First-principles data

| formula | case | method | remark | result |
|---|---|---|---|---|
| In-Ga-Zn oxide (amorphous, 1:4:1 metal atomic ratio) | O atom (bonded to 1 In, 1 Ga and 2 Zn at 1.88 to 2.14 Å), quenched structure 1, no defects | r2SCAN meta-GGA | such values missed their lab check; a learned potential made the glass | NQCC C_Q for ¹⁷O -1.11 MHz; ηQ 0.54 |
| amorphous InGaZnO4 of low density (5.53 g/cm³) | O atom (bonded to 2 Ga and 3 Zn at 1.86 to 2.35 Å), defect-free, quenched sample 3 | HSE06 on r²SCAN geometries | such values missed their lab check; a learned potential made the glass | NQCC C_Q for ¹⁷O 1.11 MHz |
| In-Ga-Zn oxide (amorphous, 5:1:6 metal atomic ratio) | O atom (bonded to 2 In and 2 Zn at 2.00 to 2.21 Å), quenched structure 3, no defects | r²SCAN with semicore states | such values missed their lab check; a learned potential made the glass | NQCC C_Q for ¹⁷O 3.27 MHz |
| amorphous Ga-Zn oxide (Ga:Zn = 1:1) | O atom (bonded to 1 Ga and 2 Zn; 3.68 Å from the defect) at an O vacancy (charge +2; the missing O was bonded to 1 Ga and 2 Zn; nearest metals Ga at 1.8 Å, Zn at 2.1 Å, Zn at 2.2 Å, Ga at 3.2 Å and Zn at 3.5 Å) | HSE06 on r²SCAN geometries | such values missed their lab check; a learned potential made the glass | NQCC C_Q for ¹⁷O 4.44 MHz |
| In-Ga-Zn oxide (amorphous, 3:1:2 metal atomic ratio) | O atom (bonded to 2 In and 1 Ga; 2.72 Å from the defect) at an O vacancy holding one H (charge -1; as H on metal; the missing O was bonded to 2 In and 1 Ga; nearest metals Ga at 1.8 Å, In at 2.2 Å, In at 2.4 Å, Ga at 3.4 Å and Zn at 3.5 Å) | LAK on r²SCAN geometries | such values missed their lab check; a learned potential made the glass; it may ionize in a larger cell; metals trap two of the electrons, and in HSE06 such forms are almost never as stable as charge +1 | NQCC C_Q for ¹⁷O 4.61 MHz |
| In-Ga-Zn oxide (amorphous, 2:1:1 metal atomic ratio) | O atom (bonded to 1 In, 1 Ga and 2 Zn; 3.06 Å from the defect) at an O vacancy (charge +2; the missing O was bonded to 1 In, 2 Ga and 1 Zn; nearest metals Ga at 2.1 Å, Ga at 2.2 Å, In at 2.7 Å, Ga at 3.0 Å and Zn at 3.1 Å) | r2SCAN meta-GGA | such values missed their lab check; a learned potential made the glass; includes a lasting rearrangement of the glass | NQCC C_Q for ¹⁷O -3.24 MHz; ηQ 0.08 |
| amorphous In-Ga-Zn oxide (In:Ga:Zn = 3:1:1) | O atom (bonded to 4 In; 2.53 Å from the defect) at an O vacancy holding one H (charge -1; as H on metal; the missing O was bonded to 2 In and 1 Zn; nearest metals Ga at 1.1 Å, Zn at 1.8 Å, Zn at 2.0 Å, In at 3.3 Å and Zn at 3.4 Å) | HSE06 on r²SCAN geometries | such values missed their lab check; a learned potential made the glass; it may ionize in a larger cell; metals trap two of the electrons, and in HSE06 such forms are almost never as stable as charge +1 | NQCC C_Q for ¹⁷O 2.02 MHz |
| In-Ga-Zn oxide (amorphous, 4:2:3 metal atomic ratio) | O atom (bonded to 2 In and 1 Zn; 3.66 Å from the defect) at an O vacancy (charge +2; the missing O was bonded to 3 In and 1 Ga; nearest metals In at 2.0 Å, In at 2.4 Å, In at 2.7 Å, Ga at 2.9 Å and In at 3.2 Å) | r2SCAN meta-GGA | such values missed their lab check; a learned potential made the glass | NQCC C_Q for ¹⁷O 4.55 MHz; ηQ 0.50 |